Relaxed structures from a DFT study of Al(N(CH3)2)(Me-amd) adsorbed on Al/Ru-terminated RuAl(110)

They can include metastable forms and reference structures, such as a clean host or a free molecule. Learned potentials proposed many of the starting structures, and made any amorphous part.

A slab (Al57C6H15N3Ru56), relaxed in rev-vdW-DF2 with the first 56 atoms held:
137
Lattice="14.6617 0 0 -4.8872 12.0953 0 0 0 25" pbc="T T F"
Al 3.665 0 6
Al 10.996 0 6
Ru 1.222 0.864 6
Ru 8.553 0.864 6
Al 6.109 1.728 6
Al 13.44 1.728 6
Ru 3.665 2.592 6
Ru 10.996 2.592 6
Al 1.222 3.456 6
Al 8.553 3.456 6
Ru -1.222 4.32 6
Ru 6.109 4.32 6
Al 3.665 5.184 6
Al 10.996 5.184 6
Ru 1.222 6.048 6
Ru 8.553 6.048 6
Al -1.222 6.912 6
Al 6.109 6.912 6
Ru 3.665 7.776 6
Ru 10.996 7.776 6
Al 1.222 8.639 6
Al 8.553 8.639 6
Ru -1.222 9.503 6
Ru 6.109 9.503 6
Al -3.665 10.367 6
Al 3.665 10.367 6
Ru 1.222 11.231 6
Ru 8.553 11.231 6
Al 0 0 8.116
Al 7.331 0 8.116
Ru 4.887 0.864 8.116
Ru 12.218 0.864 8.116
Al 2.444 1.728 8.116
Al 9.774 1.728 8.116
Ru 0 2.592 8.116
Ru 7.331 2.592 8.116
Al 4.887 3.456 8.116
Al 12.218 3.456 8.116
Ru 2.444 4.32 8.116
Ru 9.774 4.32 8.116
Al 0 5.184 8.116
Al 7.331 5.184 8.116
Ru -2.444 6.048 8.116
Ru 4.887 6.048 8.116
Al 2.444 6.912 8.116
Al 9.774 6.912 8.116
Ru 0 7.776 8.116
Ru 7.331 7.776 8.116
Al -2.444 8.639 8.116
Al 4.887 8.639 8.116
Ru 2.444 9.503 8.116
Ru 9.774 9.503 8.116
Al 0 10.367 8.116
Al 7.331 10.367 8.116
Ru -2.444 11.231 8.116
Ru 4.887 11.231 8.116
Ru 1.217 0.878 10.208
Ru 8.552 0.853 10.209
Al 6.115 1.733 10.221
Al 13.42 1.713 10.236
Ru 3.67 2.588 10.211
Ru 11.001 2.591 10.209
Al 8.545 3.448 10.208
Al 1.236 3.466 10.21
Ru -1.21 4.313 10.207
Ru 6.108 4.321 10.216
Al 3.663 5.178 10.206
Al 11.007 5.189 10.207
Ru 8.557 6.043 10.212
Ru 1.223 6.054 10.213
Al -1.223 6.909 10.207
Al 6.115 6.911 10.211
Ru 3.668 7.764 10.209
Ru 10.996 7.779 10.211
Al 1.227 8.644 10.213
Al 8.549 8.633 10.201
Ru -1.22 9.501 10.214
Ru 6.106 9.502 10.213
Al 3.645 10.35 10.171
Al -3.66 10.376 10.208
Ru 1.212 11.236 10.207
Ru 8.548 11.232 10.222
Al -1.23 12.092 10.206
Al 11.019 0.015 10.252
Al 7.304 0.021 12.33
Ru 4.867 0.853 12.303
Al 2.437 1.74 12.339
Al 9.784 1.719 12.265
Ru 0.008 2.605 12.288
Ru 7.338 2.608 12.339
Al 4.892 3.44 12.344
Al 12.215 3.472 12.303
Ru 2.46 4.336 12.317
Ru 9.771 4.322 12.286
Al 0.01 5.186 12.339
Al 7.328 5.196 12.34
Ru 4.882 6.037 12.3
Ru -2.433 6.052 12.311
Al 2.441 6.937 12.346
Al 9.785 6.907 12.338
Ru -0.002 7.774 12.303
Ru 7.346 7.785 12.312
Al -2.448 8.646 12.34
Al 4.899 8.613 12.337
Ru 2.479 9.531 12.304
Ru 9.763 9.498 12.287
Al 0.018 10.354 12.344
Al 7.301 10.386 12.31
Ru -2.435 11.235 12.311
Ru 4.838 11.207 12.304
Al -4.867 12.093 12.312
Ru 12.265 0.899 12.543
Al 10.601 0.001 14.466
H 7.818 1.997 14.602
N 12.294 0.823 14.77
H 8.412 11.052 14.99
H 11.474 2.763 15.072
H 14.324 0.387 15.267
H 13.243 2.661 15.284
C 8.421 12.068 15.413
C 12.288 2.128 15.451
N 9.208 0.761 15.6
C 8.249 1.828 15.631
H 6.145 9.004 15.708
N 5.201 10.85 15.848
H 8.721 2.779 15.923
H 4.381 8.885 15.859
C 5.268 9.449 16.199
C 4.191 11.661 16.197
H 7.396 1.631 16.297
H 2.278 10.764 16.403
H 12.148 1.991 16.542
H 8.227 11.998 16.501
C 3.043 11.23 17.049
H 5.38 9.3 17.287
H 2.578 12.072 17.573
H 3.36 10.48 17.784

A slab (Al57C6H15N3Ru56), relaxed in rev-vdW-DF2 with the first 56 atoms held:
137
Lattice="14.6617 0 0 -4.8872 12.0953 0 0 0 25" pbc="T T F"
Al 3.665 0 6
Al 10.996 0 6
Ru 1.222 0.864 6
Ru 8.553 0.864 6
Al 6.109 1.728 6
Al 13.44 1.728 6
Ru 3.665 2.592 6
Ru 10.996 2.592 6
Al 1.222 3.456 6
Al 8.553 3.456 6
Ru -1.222 4.32 6
Ru 6.109 4.32 6
Al 3.665 5.184 6
Al 10.996 5.184 6
Ru 1.222 6.048 6
Ru 8.553 6.048 6
Al -1.222 6.912 6
Al 6.109 6.912 6
Ru 3.665 7.776 6
Ru 10.996 7.776 6
Al 1.222 8.639 6
Al 8.553 8.639 6
Ru -1.222 9.503 6
Ru 6.109 9.503 6
Al -3.665 10.367 6
Al 3.665 10.367 6
Ru 1.222 11.231 6
Ru 8.553 11.231 6
Al 0 0 8.116
Al 7.331 0 8.116
Ru 4.887 0.864 8.116
Ru 12.218 0.864 8.116
Al 2.444 1.728 8.116
Al 9.774 1.728 8.116
Ru 0 2.592 8.116
Ru 7.331 2.592 8.116
Al 4.887 3.456 8.116
Al 12.218 3.456 8.116
Ru 2.444 4.32 8.116
Ru 9.774 4.32 8.116
Al 0 5.184 8.116
Al 7.331 5.184 8.116
Ru -2.444 6.048 8.116
Ru 4.887 6.048 8.116
Al 2.444 6.912 8.116
Al 9.774 6.912 8.116
Ru 0 7.776 8.116
Ru 7.331 7.776 8.116
Al -2.444 8.639 8.116
Al 4.887 8.639 8.116
Ru 2.444 9.503 8.116
Ru 9.774 9.503 8.116
Al 0 10.367 8.116
Al 7.331 10.367 8.116
Ru -2.444 11.231 8.116
Ru 4.887 11.231 8.116
Al 3.689 0.016 10.249
Ru 1.222 0.859 10.213
Ru 8.549 0.878 10.207
Al 6.089 1.713 10.236
Al 13.442 1.731 10.212
Ru 3.666 2.587 10.218
Ru 11 2.59 10.211
Al 1.217 3.452 10.204
Al 8.566 3.466 10.21
Ru -1.224 4.323 10.213
Ru 6.12 4.313 10.208
Al 3.674 5.187 10.207
Al 10.993 5.18 10.207
Ru 1.224 6.044 10.212
Ru 8.553 6.054 10.213
Al -1.216 6.913 10.211
Al 6.107 6.909 10.209
Ru 3.665 7.779 10.211
Ru 10.998 7.765 10.209
Al 1.216 8.634 10.204
Al 8.557 8.644 10.213
Ru -1.228 9.504 10.213
Ru 6.111 9.501 10.213
Al -3.688 10.352 10.171
Al 3.671 10.376 10.208
Ru 1.219 11.233 10.217
Ru 8.544 11.237 10.208
Al 6.103 12.094 10.207
Al 14.639 0.018 12.337
Ru 12.207 0.859 12.304
Al 2.452 1.708 12.301
Al 9.772 1.738 12.338
Ru 0.008 2.603 12.312
Ru 7.341 2.603 12.286
Al 12.223 3.444 12.342
Al 4.886 3.471 12.307
Ru 2.435 4.315 12.291
Ru 9.788 4.335 12.317
Al -0.005 5.192 12.341
Al 7.338 5.186 12.339
Ru 4.893 6.05 12.311
Ru 12.213 6.038 12.3
Al 2.451 6.905 12.339
Al 9.772 6.935 12.346
Ru 0.013 7.78 12.316
Ru 7.33 7.775 12.304
Al -2.435 8.613 12.337
Al 4.886 8.644 12.34
Ru 2.439 9.497 12.29
Ru 9.809 9.529 12.305
Al -0.014 10.38 12.294
Al 7.349 10.357 12.343
Ru -2.482 11.204 12.299
Ru 4.9 11.235 12.31
Al 2.466 12.09 12.305
Ru 4.938 0.895 12.544
Al -1.484 11.881 14.477
N 4.941 0.883 14.765
H 3.804 2.664 15.034
H 1.359 11.314 15.017
H -0.492 8.749 15.156
H 7.011 0.81 15.273
H 5.561 2.857 15.282
C 6.083 0.228 15.424
H 0.855 1.785 15.391
C 4.704 2.174 15.433
N 2.031 0.118 15.798
N -1.561 10.43 15.757
H -0.084 0.365 15.889
C -1.112 9.081 16.008
C 0.856 0.916 16.068
H -1.944 8.363 16.099
C -2.649 10.989 16.303
H 5.897 0.142 16.512
H 4.567 2.02 16.521
H 10.311 9.777 16.69
H -0.485 9.013 16.915
H 0.844 1.299 17.104
C -3.569 10.307 17.263
H -3.038 9.568 17.874
H -4.068 11.032 17.918

A slab (Al57C6H15N3Ru56), relaxed in rev-vdW-DF2 with the first 56 atoms held:
137
Lattice="14.6617 0 0 -4.8872 12.0953 0 0 0 25" pbc="T T F"
Al 3.665 0 6
Al 10.996 0 6
Ru 1.222 0.864 6
Ru 8.553 0.864 6
Al 6.109 1.728 6
Al 13.44 1.728 6
Ru 3.665 2.592 6
Ru 10.996 2.592 6
Al 1.222 3.456 6
Al 8.553 3.456 6
Ru -1.222 4.32 6
Ru 6.109 4.32 6
Al 3.665 5.184 6
Al 10.996 5.184 6
Ru 1.222 6.048 6
Ru 8.553 6.048 6
Al -1.222 6.912 6
Al 6.109 6.912 6
Ru 3.665 7.776 6
Ru 10.996 7.776 6
Al 1.222 8.639 6
Al 8.553 8.639 6
Ru -1.222 9.503 6
Ru 6.109 9.503 6
Al -3.665 10.367 6
Al 3.665 10.367 6
Ru 1.222 11.231 6
Ru 8.553 11.231 6
Al 0 0 8.116
Al 7.331 0 8.116
Ru 4.887 0.864 8.116
Ru 12.218 0.864 8.116
Al 2.444 1.728 8.116
Al 9.774 1.728 8.116
Ru 0 2.592 8.116
Ru 7.331 2.592 8.116
Al 4.887 3.456 8.116
Al 12.218 3.456 8.116
Ru 2.444 4.32 8.116
Ru 9.774 4.32 8.116
Al 0 5.184 8.116
Al 7.331 5.184 8.116
Ru -2.444 6.048 8.116
Ru 4.887 6.048 8.116
Al 2.444 6.912 8.116
Al 9.774 6.912 8.116
Ru 0 7.776 8.116
Ru 7.331 7.776 8.116
Al -2.444 8.639 8.116
Al 4.887 8.639 8.116
Ru 2.444 9.503 8.116
Ru 9.774 9.503 8.116
Al 0 10.367 8.116
Al 7.331 10.367 8.116
Ru -2.444 11.231 8.116
Ru 4.887 11.231 8.116
Al 3.672 -0.001 10.211
Ru 1.224 0.853 10.209
Ru 8.553 0.868 10.211
Al 6.105 1.721 10.201
Al 13.445 1.732 10.213
Ru 3.663 2.59 10.212
Ru 10.998 2.589 10.214
Al 1.201 3.438 10.17
Al 8.558 3.465 10.207
Ru -1.232 4.325 10.207
Ru 6.104 4.32 10.223
Al 10.988 5.18 10.206
Ru 1.221 6.036 10.208
Ru 8.547 6.061 10.209
Al -1.215 6.917 10.223
Al 6.088 6.897 10.236
Ru 3.67 7.775 10.207
Ru 11.001 7.771 10.211
Al 1.213 8.631 10.209
Al 8.567 8.65 10.211
Ru -1.222 9.504 10.216
Ru 6.121 9.497 10.207
Al -3.667 10.362 10.206
Al 3.677 10.373 10.207
Ru 1.226 11.226 10.211
Ru 8.555 11.238 10.213
Al 6.108 12.092 10.207
Al 3.689 5.199 10.253
Al -0.002 0.026 12.346
Ru 4.903 0.875 12.312
Ru 12.216 0.862 12.303
Al 2.457 1.701 12.338
Al 9.77 1.735 12.341
Ru 0.036 2.62 12.304
Ru 7.319 2.586 12.287
Al 12.236 3.442 12.344
Al 4.855 3.475 12.311
Ru 2.392 4.296 12.304
Ru 9.783 4.323 12.311
Al -0.027 5.207 12.328
Al 7.35 5.182 12.313
Ru 12.195 6.035 12.303
Al 2.453 6.904 12.257
Al 9.766 6.924 12.339
Ru 0.007 7.795 12.344
Ru 7.338 7.789 12.288
Al -2.439 8.623 12.345
Al 4.884 8.654 12.304
Ru 2.442 9.507 12.284
Ru 9.791 9.52 12.317
Al -0.003 10.381 12.339
Al 7.342 10.369 12.339
Ru -2.449 11.22 12.3
Ru 4.899 11.236 12.311
Al 2.455 12.092 12.337
Ru 4.932 6.082 12.543
Al 3.246 5.216 14.464
H 0.443 7.227 14.522
N 4.96 5.988 14.772
H 5.91 4.092 14.985
H 4.197 7.95 15.082
H 6.978 5.49 15.265
H 5.963 7.797 15.287
C 5.95 5.106 15.411
C 0.925 7.13 15.544
C 4.994 7.292 15.457
N 1.858 6.043 15.563
H 1.432 8.089 15.731
H 1.772 2.072 15.845
H 3.543 2.13 15.759
N 2.658 4.008 15.852
C 2.664 2.608 16.215
C 1.666 4.854 16.16
H -0.292 4.047 16.293
H 0.1 7.013 16.262
H 5.755 5.039 16.499
H 4.854 7.155 16.547
C 0.471 4.47 16.97
H 2.731 2.465 17.307
H 0.028 5.33 17.484
H 0.727 3.701 17.709

A slab (Al57C6H15N3Ru56), relaxed in rev-vdW-DF2 with the first 56 atoms held:
137
Lattice="14.6617 0 0 -4.8872 12.0953 0 0 0 25" pbc="T T F"
Al 3.665 0 6
Al 10.996 0 6
Ru 1.222 0.864 6
Ru 8.553 0.864 6
Al 6.109 1.728 6
Al 13.44 1.728 6
Ru 3.665 2.592 6
Ru 10.996 2.592 6
Al 1.222 3.456 6
Al 8.553 3.456 6
Ru -1.222 4.32 6
Ru 6.109 4.32 6
Al 3.665 5.184 6
Al 10.996 5.184 6
Ru 1.222 6.048 6
Ru 8.553 6.048 6
Al -1.222 6.912 6
Al 6.109 6.912 6
Ru 3.665 7.776 6
Ru 10.996 7.776 6
Al 1.222 8.639 6
Al 8.553 8.639 6
Ru -1.222 9.503 6
Ru 6.109 9.503 6
Al -3.665 10.367 6
Al 3.665 10.367 6
Ru 1.222 11.231 6
Ru 8.553 11.231 6
Al 0 0 8.116
Al 7.331 0 8.116
Ru 4.887 0.864 8.116
Ru 12.218 0.864 8.116
Al 2.444 1.728 8.116
Al 9.774 1.728 8.116
Ru 0 2.592 8.116
Ru 7.331 2.592 8.116
Al 4.887 3.456 8.116
Al 12.218 3.456 8.116
Ru 2.444 4.32 8.116
Ru 9.774 4.32 8.116
Al 0 5.184 8.116
Al 7.331 5.184 8.116
Ru -2.444 6.048 8.116
Ru 4.887 6.048 8.116
Al 2.444 6.912 8.116
Al 9.774 6.912 8.116
Ru 0 7.776 8.116
Ru 7.331 7.776 8.116
Al -2.444 8.639 8.116
Al 4.887 8.639 8.116
Ru 2.444 9.503 8.116
Ru 9.774 9.503 8.116
Al 0 10.367 8.116
Al 7.331 10.367 8.116
Ru -2.444 11.231 8.116
Ru 4.887 11.231 8.116
Al 11.019 0.016 10.25
Ru 1.218 0.878 10.208
Ru 8.552 0.857 10.212
Al 6.112 1.731 10.213
Al 13.42 1.714 10.236
Ru 3.669 2.59 10.211
Ru 10.998 2.588 10.214
Al 1.235 3.466 10.21
Al 8.548 3.451 10.204
Ru -1.211 4.313 10.207
Ru 6.108 4.323 10.213
Al 3.662 5.18 10.207
Al 11.005 5.187 10.207
Ru 8.555 6.044 10.212
Ru 1.223 6.054 10.213
Al -1.224 6.909 10.208
Al 6.114 6.912 10.21
Ru 3.667 7.765 10.209
Ru 10.996 7.779 10.211
Al 1.226 8.645 10.213
Al 8.548 8.635 10.203
Ru -1.22 9.502 10.214
Ru 6.104 9.503 10.213
Al -3.66 10.376 10.208
Al 3.644 10.352 10.171
Ru 1.213 11.237 10.208
Ru 8.548 11.232 10.22
Al -1.229 12.093 10.207
Al 7.308 0.02 12.339
Ru 4.874 0.858 12.304
Al 2.44 1.739 12.338
Al 9.783 1.715 12.288
Ru 0.009 2.604 12.287
Ru 7.337 2.607 12.315
Al 4.891 3.445 12.342
Al 12.215 3.472 12.305
Ru 2.457 4.335 12.316
Ru 9.766 4.318 12.291
Al 0.007 5.187 12.339
Al 7.326 5.195 12.341
Ru 4.882 6.039 12.301
Ru -2.438 6.051 12.311
Al 2.441 6.935 12.346
Al 9.782 6.907 12.338
Ru -0.002 7.776 12.304
Ru 7.344 7.783 12.312
Al -2.446 8.645 12.34
Al 4.897 8.615 12.339
Ru 2.478 9.53 12.305
Ru 9.767 9.498 12.289
Al 0.018 10.357 12.343
Al 7.31 10.383 12.304
Ru -2.433 11.235 12.31
Ru 4.846 11.207 12.301
Al -4.866 12.092 12.308
Ru 12.267 0.897 12.544
Al 5.776 11.986 14.478
N 12.29 0.855 14.763
H 8.558 11.175 14.998
H 8.219 2.117 15.114
H 11.315 2.726 15.052
H 14.348 0.595 15.264
H 13.086 2.764 15.278
C 13.371 0.096 15.413
C 12.174 2.158 15.438
H 6.573 8.88 15.495
N 9.294 0.445 15.733
N 5.517 10.637 15.839
C 8.226 1.393 15.948
H 7.231 0.917 15.972
H 4.9 8.605 16.014
C 5.781 9.254 16.162
C 4.482 11.338 16.32
H 13.182 0.018 16.501
H 12.037 2.013 16.528
H 2.669 10.315 16.755
H 8.362 1.968 16.882
H 6.135 9.131 17.201
C 3.489 10.811 17.305
H 3.052 11.618 17.904
H 3.944 10.067 17.969
